Simulation summary

compound & case & functional & remark & result \\
\hline
low-density a-InGaZnO$_4$ (ρ = 5.53 g/cm³) & O atom (bonded to 3 In and 1 Zn; 3.32 Å from the defect) at interstitial H (charge -1; as H on metal; nearest metals In at 1.7 Å, Zn at 2.7 Å, In at 2.7 Å, Zn at 3.9 Å and Ga at 3.9 Å) & HSE06 on r²SCAN geometries & such values missed their lab check; a learned potential made the glass; usually not the lowest form at this charge; includes a lasting rearrangement of the glass & ¹⁷O NMR quadrupolar coupling parameter C_Q 1.74 MHz \\
amorphous In-Zn oxide (In:Zn = 1:1) & O atom (bonded to 2 In and 2 Zn; 2.88 Å from the defect) at an O vacancy holding two H (charge +2; as one H on metal and a hydroxyl; the missing O was bonded to 2 In and 1 Zn; nearest metals Zn at 1.9 Å, In at 2.0 Å, In at 2.3 Å, In at 3.2 Å and In at 3.4 Å) & DFT-r2SCAN & such values missed their lab check; a learned potential made the glass & ¹⁷O NMR quadrupolar coupling parameter C_Q 2.24 MHz; quadrupolar asymmetry parameter η$_Q$ 0.37 \\
In-Ga-O in the amorphous phase (In:Ga at. ratio 1:1) & O atom (bonded to 1 In and 2 Ga; 2.64 Å from the defect) at an O vacancy holding one H (charge -1; as H on metal; the missing O was bonded to 3 In and 1 Ga; nearest metals In at 2.0 Å, Ga at 2.1 Å, In at 2.2 Å, In at 2.4 Å and Ga at 3.2 Å) & DFT-r2SCAN & such values missed their lab check; a learned potential made the glass; it may ionize in a larger cell; metals trap two of the electrons, and in HSE06 such forms are almost never as stable as charge +1 & ¹⁷O NMR quadrupolar coupling parameter C_Q 5.38 MHz; quadrupolar asymmetry parameter η$_Q$ 0.44 \\
amorphous In-Ga-Zn-O (In:Ga:Zn = 1:3:2) & O atom (bonded to 1 In, 2 Ga and 1 Zn at 1.89 to 2.36 Å), non-defective cell, melt-quench realization 2 & r²SCAN with semicore states & such values missed their lab check; a learned potential made the glass & ¹⁷O NMR quadrupolar coupling parameter C_Q 3.80 MHz \\
amorphous In-Ga-Zn-O (In:Ga:Zn = 3:1:2) & O atom (bonded to 1 In, 1 Ga and 2 Zn; 2.72 Å from the defect) at an O vacancy holding one H (charge +1; as H on metal; the missing O was bonded to 2 In, 1 Ga and 1 Zn; nearest metals Zn at 2.0 Å, In at 2.1 Å, Ga at 2.3 Å, In at 2.5 Å and Zn at 3.2 Å) & DFT-r2SCAN & such values missed their lab check; a learned potential made the glass & ¹⁷O NMR quadrupolar coupling parameter C_Q 3.16 MHz; quadrupolar asymmetry parameter η$_Q$ 0.25 \\
amorphous In-Ga-Zn oxide (In:Ga:Zn = 2:1:1) & O atom (neighbours Ga at 1.86 Å (which has 4 O), In at 2.25 Å (4 O), Zn at 2.25 Å (4 O), In at 2.29 Å (6 O); 2.45 Å from the defect) at an O vacancy (charge 0; the missing O was bonded to 1 In, 1 Ga and 1 Zn; nearest metals Ga at 1.5 Å, In at 1.7 Å, Zn at 2.0 Å, Ga at 3.1 Å and Zn at 3.5 Å) & HSE06 on r²SCAN geometries & such values missed their lab check; a learned potential made the glass & ¹⁷O NMR quadrupolar coupling parameter C_Q -2.83 MHz; quadrupolar asymmetry parameter η$_Q$ 0.77 \\